{"compound": "CaPdAuGa2", "space_group": "I-4m2", "method": "DFT (r2SCAN)", "n(Pd 4d) per atom summed over filled states": 9.4, "palladium 4d band centre (filled states only, Fermi level at zero) [eV]": -3.17, "n(Au 5d) per atom summed over filled states": 9.6, "gold 5d band centre (filled states only, Fermi level at zero) [eV]": -5.23, "n(Ga 4s) per atom summed over filled states": 1.3, "gallium 4s band centre (filled states only, Fermi level at zero) [eV]": -6.74}
{"compound": "Ag5Br8", "space_group": "C2/m", "method": "hybrid DFT (HSE06)", "calculated energy band gap [eV]": 0.00}
{"compound": "VPd4Al", "space_group": "P4/mmm", "method": "DFT (r2SCAN)", "Al quadrupolar coupling constant CQ (absolute value) [MHz]": 4.19, "highest-frequency Al NQR line [MHz]": 1.26}
{"compound": "Sr5Ag2N", "space_group": "Fmmm", "method": "r²SCAN+rVV10", "DOS at the Fermi level [per eV per atom]": 0.68}
{"compound": "ZrTiPd4", "space_group": "Cmcm", "method": "DFT (r2SCAN)", "mean ε2 over 800–2500 nm (interband only, no Drude term)": 34}
{"compound": "Sr2CrAmO6", "space_group": "P21/c", "method": "r²SCAN+U", "mean net atomic charge of Sr from Bader analysis [e]": 1.62, "mean net atomic charge of Cr from Bader analysis [e]": 1.92, "mean net atomic charge of Am from Bader analysis [e]": 2.35, "mean net atomic charge of O from Bader analysis [e]": -1.25}
{"compound": "Tb2ZnMnO6", "space_group": "P21/c", "method": "r²SCAN+U", "n(O 2p) per atom summed over filled states": 5.0, "O 2p-band center vs. VBM (occupied states) [eV]": -2.24}
{"compound": "La2Co2Te", "space_group": "P63/mmc", "method": "DFT (r2SCAN)", "elastic stiffness C11 [GPa]": 101, "elastic stiffness C12 [GPa]": 50.8, "elastic stiffness C13 [GPa]": 46.3, "elastic stiffness C33 [GPa]": 130, "elastic stiffness C44 [GPa]": 30.9}
{"compound": "Ni3VSb2(PO4)6", "space_group": "R3", "method": "r²SCAN+U", "magnetization M [μB per atom]": 0.00}
{"compound": "Ca5In2Sb", "space_group": "I4/mcm", "method": "DFT (r2SCAN)", "magnetization M [μB per atom]": 0.07}
{"compound": "ScAuP2", "space_group": "P4/nmm", "method": "DFT (r2SCAN)", "optical dielectric constant (real part, 633 nm)": 5.1, "imaginary part of the dielectric function at 633 nm": 23}
{"compound": "C16H24Cl4CuN2", "space_group": "C2", "method": "hybrid DFT (HSE06)", "calculated smallest valence-to-conduction band separation at the same k-point [eV]": 3.36}
{"compound": "MnPdTe6", "space_group": "R-3", "method": "r²SCAN+rVV10", "manganese 3d density of states at the Fermi energy per eV per manganese atom": 0.51, "palladium 4d density of states at the Fermi energy per eV per palladium atom": 0.24, "tellurium 5s density of states at the Fermi energy per eV per tellurium atom": 0.021, "tellurium 5p density of states at the Fermi energy per eV per tellurium atom": 0.44}
{"compound": "C8H11Cl2NPtSe", "space_group": "P-1", "method": "r²SCAN+rVV10", "conduction-band effective mass [m_e]": 2.80}
{"compound": "C14H12CoN2O10", "space_group": "P-1", "method": "r²SCAN+rVV10", "electric field gradient Vzz at N [×10²¹ V/m²]": -7.60, "(Vxx − Vyy)/Vzz at the N site": 0.22, "N quadrupolar coupling constant CQ (absolute value) [MHz]": 3.76, "highest-frequency N NQR line [MHz]": 3.03, "electric field gradient Vzz at Co [×10²¹ V/m²]": -16.8, "(Vxx − Vyy)/Vzz at the Co site": 0.36}
{"compound": "Li2ThSnBr8", "space_group": "P-1", "method": "r²SCAN+rVV10", "conduction-band effective mass [m_e]": 2.20}
{"compound": "Y2Fe5Ni3B2", "space_group": "P6mm", "method": "DFT (r2SCAN)", "n(Y 4d) per atom summed over filled states": 2.2, "yttrium 4d band centre (filled states only, Fermi level at zero) [eV]": -2.69, "n(Fe 3d) per atom summed over filled states": 6.7, "iron 3d band centre (filled states only, Fermi level at zero) [eV]": -2.69, "n(Ni 3d) per atom summed over filled states": 8.8, "nickel 3d band centre (filled states only, Fermi level at zero) [eV]": -2.48}
{"compound": "La2RuIn", "space_group": "Amm2", "method": "DFT (r2SCAN)", "mean net atomic charge of La from Bader analysis [e]": 1.09, "mean net atomic charge of Ru from Bader analysis [e]": -1.25, "mean net atomic charge of In from Bader analysis [e]": -0.93}
{"compound": "UAl2Si", "space_group": "P4/mmm", "method": "DFT (r2SCAN)", "electric field gradient Vzz at Al [×10²¹ V/m²]": 2.69, "(Vxx − Vyy)/Vzz at the Al site": 0.72, "Al quadrupolar coupling constant CQ (absolute value) [MHz]": 9.54, "highest-frequency Al NQR line [MHz]": 2.64, "electric field gradient Vzz at Si [×10²¹ V/m²]": 5.62, "(Vxx − Vyy)/Vzz at the Si site": 0.00}
{"compound": "K2InGa3I6", "space_group": "C2/m", "method": "r²SCAN+rVV10", "mean net atomic charge of K from Bader analysis [e]": 0.82, "mean net atomic charge of In from Bader analysis [e]": 0.62, "mean net atomic charge of Ga from Bader analysis [e]": 0.57, "mean net atomic charge of I from Bader analysis [e]": -0.66}
{"compound": "Au6ZnGe2", "space_group": "C2/m", "method": "DFT (r2SCAN)", "gold 5d density of states at the Fermi energy per eV per gold atom": 0.096, "zinc 3d density of states at the Fermi energy per eV per zinc atom": 0.007, "germanium 4s density of states at the Fermi energy per eV per germanium atom": 0.079, "germanium 4p density of states at the Fermi energy per eV per germanium atom": 0.49}
{"compound": "SrRhF5", "space_group": "C2/c", "method": "DFT (r2SCAN)", "density-of-states mass of conduction electrons [m_e]": 6.6, "effective DOS Nc (T = 300 K) [cm⁻³]": 4.3e+20, "gap to the next-higher conduction band [eV]": 1.33, "hole effective mass [m_e]": 7.7, "density-of-states mass md* for holes [m_e]": 12, "Nv at room temperature [cm⁻³]": 9.8e+20}
{"compound": "WBr2Cl2", "space_group": "C2/m", "method": "r²SCAN+U+rVV10", "W spin moment magnitude (with SOC) [μB]": 1.17}
{"compound": "WNiB", "space_group": "Pnma", "method": "DFT (r2SCAN)", "elastic stiffness C44 [GPa]": 209, "elastic stiffness C55 [GPa]": 184, "elastic stiffness C66 [GPa]": 223}